Calculated properties

Within r2SCAN, Cu<sub>2</sub>ZnF<sub>6</sub> in Pnnm, No. 58 is found to have an elastic constant C<sub>11</sub> of 58.0 GPa, an elastic constant C<sub>12</sub> of 35.7 GPa, an elastic constant C<sub>13</sub> of 54.2 GPa, an elastic constant C<sub>22</sub> of 93.1 GPa, an elastic constant C<sub>23</sub> of 47.5 GPa and an elastic constant C<sub>33</sub> of 174 GPa. Within r2SCAN, Zr<sub>3</sub>RhIrIn<sub>3</sub> in P-6, No. 174 is found to have an elastic constant C<sub>11</sub> of 215 GPa, an elastic constant C<sub>12</sub> of 98.8 GPa, an elastic constant C<sub>13</sub> of 95.4 GPa, an elastic constant C<sub>33</sub> of 173 GPa and an elastic constant C<sub>44</sub> of 72.8 GPa. Within r2SCAN, La3Y2Sn3 in P63/mcm is found to have an elastic constant C<sub>11</sub> of 107 GPa, an elastic constant C<sub>12</sub> of 39.2 GPa, an elastic constant C<sub>13</sub> of 20.0 GPa, an elastic constant C<sub>33</sub> of 95.0 GPa and an elastic constant C<sub>44</sub> of 27.8 GPa. Sc3MgGa2 in P-3m1 was studied in r2SCAN, where its elastic constant C<sub>11</sub> equals 153 GPa, its elastic constant C<sub>12</sub> equals 46.2 GPa, its elastic constant C<sub>13</sub> equals 21.4 GPa, its elastic constant C<sub>33</sub> equals 168 GPa, its elastic constant C<sub>44</sub> equals 32.3 GPa and its elastic constant C<sub>14</sub> equals -25.0 GPa. Within r2SCAN, Ti<sub>2</sub>Ni<sub>4</sub>Zn<sub>3</sub> in C2/m, No. 12 is found to have an elastic constant C<sub>11</sub> of 267 GPa, an elastic constant C<sub>12</sub> of 158 GPa, an elastic constant C<sub>13</sub> of 85.0 GPa, an elastic constant C<sub>22</sub> of 206 GPa, an elastic constant C<sub>23</sub> of 140 GPa and an elastic constant C<sub>33</sub> of 255 GPa. Within r2SCAN, Ca<sub>3</sub>SiN<sub>3</sub>F in C2/c, No. 15 is found to have an elastic constant C<sub>44</sub> of 58.4 GPa, an elastic constant C<sub>55</sub> of 68.2 GPa, an elastic constant C<sub>66</sub> of 45.8 GPa, an elastic constant C<sub>15</sub> of -12.0 GPa, an elastic constant C<sub>25</sub> of -0.7 GPa and an elastic constant C<sub>35</sub> of 0.1 GPa. Within r2SCAN, titanite-type CaGe<sub>2</sub>O<sub>5</sub> in C2/c, No. 15 (remark: elastically unstable) is found to have an elastic constant C<sub>46</sub> of 47.6 GPa. SrPdZn2Al in Imm2 was studied in r2SCAN, where its elastic constant C<sub>11</sub> equals 91.5 GPa, its elastic constant C<sub>12</sub> equals 39.2 GPa, its elastic constant C<sub>13</sub> equals 64.6 GPa, its elastic constant C<sub>22</sub> equals 100 GPa, its elastic constant C<sub>23</sub> equals 55.5 GPa and its elastic constant C<sub>33</sub> equals 94.0 GPa. Mo2OsB2 in Pnnm was studied in r2SCAN, where its elastic constant C<sub>44</sub> equals 229 GPa, its elastic constant C<sub>55</sub> equals 225 GPa and its elastic constant C<sub>66</sub> equals 107 GPa. Sc<sub>2</sub>NiPtGa<sub>4</sub> in Amm2, No. 38 was studied in r2SCAN, where its elastic constant C<sub>44</sub> equals 47.6 GPa, its elastic constant C<sub>55</sub> equals 78.2 GPa and its elastic constant C<sub>66</sub> equals 99.2 GPa. BiAlO<sub>3</sub> in R-3, No. 148 was studied in r2SCAN+rVV10, where its elastic constant C<sub>11</sub> equals 220 GPa, its elastic constant C<sub>12</sub> equals 66.7 GPa, its elastic constant C<sub>13</sub> equals 21.6 GPa, its elastic constant C<sub>33</sub> equals 24.9 GPa, its elastic constant C<sub>44</sub> equals 21.5 GPa and its elastic constant C<sub>14</sub> equals 5.7 GPa. Within r2SCAN, Ca<sub>3</sub>Au<sub>2</sub>In<sub>4</sub> in C2/m, No. 12 is found to have an elastic constant C<sub>46</sub> of -5.4 GPa. Within r2SCAN+rVV10, C<sub>16</sub>H<sub>30</sub>CrO<sub>4</sub>P<sub>2</sub> in P-1, No. 2 is found to have an elastic constant C<sub>24</sub> of -1.3 GPa, an elastic constant C<sub>25</sub> of -0.2 GPa, an elastic constant C<sub>26</sub> of -0.8 GPa, an elastic constant C<sub>34</sub> of -1.3 GPa, an elastic constant C<sub>35</sub> of 4.4 GPa and an elastic constant C<sub>36</sub> of 4.2 GPa. Within r2SCAN, ScB<sub>12</sub>C<sub>2</sub> in Imma, No. 74 is found to have an elastic constant C<sub>44</sub> of 221 GPa, an elastic constant C<sub>55</sub> of 268 GPa and an elastic constant C<sub>66</sub> of 211 GPa. Within r2SCAN, YP<sub>3</sub>O<sub>9</sub> in P2<sub>1</sub>/m, No. 11 is found to have an elastic constant C<sub>46</sub> of 9.2 GPa. Within r2SCAN, RbO2H2F in P-421m is found to have an elastic constant C<sub>11</sub> of 36.4 GPa, an elastic constant C<sub>12</sub> of 24.3 GPa, an elastic constant C<sub>13</sub> of 15.6 GPa, an elastic constant C<sub>33</sub> of 34.4 GPa, an elastic constant C<sub>44</sub> of 8.6 GPa and an elastic constant C<sub>66</sub> of 12.7 GPa. Within r2SCAN, triclinic Ca<sub>5</sub>(AsO<sub>4</sub>)<sub>3</sub>F apatite is found to have an elastic constant C<sub>44</sub> of 36.7 GPa, an elastic constant C<sub>55</sub> of 37.2 GPa, an elastic constant C<sub>66</sub> of 34.3 GPa, an elastic constant C<sub>14</sub> of -1.0 GPa, an elastic constant C<sub>15</sub> of 0.6 GPa and an elastic constant C<sub>16</sub> of 4.2 GPa. NaIO2F2 in Cmcm was studied in r2SCAN, where its elastic constant C<sub>44</sub> equals 15.3 GPa, its elastic constant C<sub>55</sub> equals 14.8 GPa and its elastic constant C<sub>66</sub> equals 3.5 GPa. Y3RuO6 in R-3 was studied in r2SCAN, where its elastic constant C<sub>11</sub> equals 317 GPa, its elastic constant C<sub>12</sub> equals 135 GPa, its elastic constant C<sub>13</sub> equals 116 GPa, its elastic constant C<sub>33</sub> equals 214 GPa, its elastic constant C<sub>44</sub> equals 81.3 GPa and its elastic constant C<sub>14</sub> equals -0.3 GPa. TiMoN2 in Pmmn was studied in r2SCAN, where its elastic constant C<sub>11</sub> equals 643 GPa, its elastic constant C<sub>12</sub> equals 169 GPa, its elastic constant C<sub>13</sub> equals 185 GPa, its elastic constant C<sub>22</sub> equals 691 GPa, its elastic constant C<sub>23</sub> equals 155 GPa and its elastic constant C<sub>33</sub> equals 626 GPa. CdZnTe2 in Cm was studied in r2SCAN+rVV10, where its elastic constant C<sub>44</sub> equals 22.4 GPa, its elastic constant C<sub>55</sub> equals 19.2 GPa, its elastic constant C<sub>66</sub> equals 13.8 GPa, its elastic constant C<sub>15</sub> equals 2.2 GPa, its elastic constant C<sub>25</sub> equals 5.3 GPa and its elastic constant C<sub>35</sub> equals -7.7 GPa. Dy<sub>2</sub>OS<sub>2</sub> in Pnma, No. 62 was studied in r2SCAN, where its elastic constant C<sub>44</sub> equals 31.4 GPa, its elastic constant C<sub>55</sub> equals 40.6 GPa and its elastic constant C<sub>66</sub> equals 28.2 GPa. Ag2ZnGa3 in C2/m was studied in r2SCAN, where its elastic constant C<sub>11</sub> equals 89.3 GPa, its elastic constant C<sub>12</sub> equals 75.0 GPa, its elastic constant C<sub>13</sub> equals 62.3 GPa, its elastic constant C<sub>22</sub> equals 93.3 GPa, its elastic constant C<sub>23</sub> equals 60.6 GPa and its elastic constant C<sub>33</sub> equals 168 GPa. Ta<sub>5</sub>Ru<sub>6</sub>Ge in Immm, No. 71 was studied in r2SCAN, where its elastic constant C<sub>11</sub> equals 388 GPa, its elastic constant C<sub>12</sub> equals 189 GPa, its elastic constant C<sub>13</sub> equals 223 GPa, its elastic constant C<sub>22</sub> equals 400 GPa, its elastic constant C<sub>23</sub> equals 209 GPa and its elastic constant C<sub>33</sub> equals 377 GPa.